PBE0 gives Sr substituting for Cs in Cs2NaInH6 (space group Fm-3m) (1 in 8) (remark: doubtful) a net spin magnetic moment per cell of 1 μ_B.
r²SCAN+rVV10 predicts that a neutral Se self-interstitial (Se_{i}) in Ca5MnSe6 (space group C2/m, #12) (36 atoms/cell) has a net spin magnetic moment per cell of 15 μ_B and a max. atomic spin moment m_s of 4.616 μ_B.
PBEsol predicts that a Sb-on-Ti substitution (SbTi) in Cs2Ag2TiS4 (space group P42/mcm, #132) (1 in every 4 substituted) has a net spin magnetic moment per cell of 0.999 μ_B and a max. atomic spin moment m_s of 0.151 μ_B.
PBEsol predicts that a neutral Nb vacancy defect (VNb) in a sheet of NbSe2I2 (30 atoms/cell) (remark: doubtful) has a net spin magnetic moment per cell of 0.475 μ_B and a max. atomic spin moment m_s of 0.042 μ_B.
r²SCAN gives Ga substituting for Ge (site 3 of 3) in K2Cu3Ge5O14 (space group P-1) (1 in 5) a net spin magnetic moment per cell of 2 μ_B and a max. atomic spin moment m_s of 0.619 μ_B.
r²SCAN gives a Sb-on-Se substitution (SbSe) in BaSrSe2O6 (space group R-3, #148) (1 in every 8 substituted) a net spin magnetic moment per cell of 1 μ_B.
PBEsol predicts that a neutral La vacancy defect (VLa) in LaInO3 (space group P21/m, #11) (30 atoms/cell) has a net spin magnetic moment per cell of 3 μ_B and a max. atomic spin moment m_s of 0.480 μ_B.
revM06 gives a Zn-on-Cu substitution (ZnCu) in NaCuMnSe2 (space group Cm, #8) (1 in every 6 substituted) (remark: doubtful) a net spin magnetic moment per cell of 0.000 μ_B and a max. atomic spin moment m_s of 4.468 μ_B.
HISS gives a Zr-on-In substitution (ZrIn) in wolframite-type InNbO4 (1 in every 4 substituted) (remark: doubtful) a net spin magnetic moment per cell of 1 μ_B.
optPBE-vdW gives a neutral N interstitial in Sc2InAl3N6 (space group P-3m1) (48-atom cell) a net spin magnetic moment per cell of 1 μ_B and a max. atomic spin moment m_s of 0.209 μ_B.
r²SCAN+rVV10 predicts that an O-on-F substitution (OF) in NiRhF6 (space group R-3, #148) (16.7% O doping) has a net spin magnetic moment per cell of 4 μ_B and a max. atomic spin moment m_s of 1.819 μ_B.
TASK gives an As-on-Se substitution (AsSe) (site 4 of 4) in LaSe2 (space group Pma2, #28) (1 in every 16 substituted) (remark: doubtful) a net spin magnetic moment per cell of 0.332 μ_B and a max. atomic spin moment m_s of 0.050 μ_B.
LAK predicts that an As-on-Se substitution (AsSe) (9-fold site) in BaTiSe3 (space group P3m1, #156) (16.7% As doping) (remark: doubtful: the moment doesn't fit the electron count, so bands are partly filled on this k-mesh) has a net spin magnetic moment per cell of 0.604 μ_B and a max. atomic spin moment m_s of 0.119 μ_B.
r²SCAN gives a neutral Na-on-Be antisite defect (NaBe) in NaBeP (space group P63/mmc, #194) (54 atoms/cell) a net spin magnetic moment per cell of 1 μ_B and a max. atomic spin moment m_s of 0.115 μ_B.
optB86b-vdW predicts that a neutral N vacancy defect (VN) (site 4 of 6) in GaAl5N6 (space group P3m1, #156) (48 atoms/cell) (remark: doubtful) has a net spin magnetic moment per cell of 0.188 μ_B and a max. atomic spin moment m_s of 0.012 μ_B.
r²SCAN gives a La-on-Ba substitution (LaBa) (14-fold site) in Ba5P4 (space group Cmce, #64) (1 in every 20 substituted) a net spin magnetic moment per cell of 1 μ_B and a max. atomic spin moment m_s of 0.252 μ_B.
r²SCAN predicts that a Ti-on-La substitution (TiLa) in LaCO (space group C2/m, #12) (1 in every 8 substituted) has a net spin magnetic moment per cell of 1 μ_B and a max. atomic spin moment m_s of 0.062 μ_B.
rSCAN predicts that a Pd-on-Al substitution (PdAl) in beta-Al2TiO5 (25% Pd doping) has a net spin magnetic moment per cell of 1 μ_B and a max. atomic spin moment m_s of 0.614 μ_B.
r²SCAN+D3(BJ)-ATM gives a neutral S vacancy defect (VS) (next to 2 Sr and 3 Y) in SrYCuS3 (space group P21/m, #11) (36 atoms/cell) a net spin magnetic moment per cell of 0.000 μ_B and a max. atomic spin moment m_s of 0.000 μ_B.
rVV10 predicts that a neutral Te-on-S antisite (site 6 of 7) in Ti2Mo2S7Te (space group P3m1) (36-atom cell) (remark: doubtful) has a net spin magnetic moment per cell of 0.001 μ_B.
r²SCAN+rVV10 gives V substituting for Cd in CdSiP2 (space group I-42d) (1 in 10) a net spin magnetic moment per cell of 3 μ_B and a max. atomic spin moment m_s of 2.319 μ_B.
DD-RSH-CAM predicts that a neutral Ge vacancy (next to 3 Ge and 1 Si) in Ge2Si (space group P-3m1) (24-atom cell) (remark: doubtful) has a net spin magnetic moment per cell of 0.500 μ_B and a max. atomic spin moment m_s of 0.104 μ_B.
rVV10 gives a Ti-on-Sb substitution (TiSb) (site 1 of 2) in GeSb2Te4 (space group R3m, #160) (1 in every 8 substituted) a net spin magnetic moment per cell of 1 μ_B and a max. atomic spin moment m_s of 0.887 μ_B.
LDA+U gives In substituting for Pt in Sr3CuPtO6 (space group C2/c) (1 in 4) (remark: not the ground state) a net spin magnetic moment per cell of 3.025 μ_B and a max. atomic spin moment m_s of 0.562 μ_B.